Computed values

With r²SCAN, we obtain for AlHfPt₆ [P4/mmm, No. 123] a nearest-neighbour bond length d(Pt–Al) of 2.76 Å, a nearest-neighbour spacing d(Pt–Pt) of 2.76 Å and a nearest-neighbour bond length d(Hf–Pt) of 2.80 Å.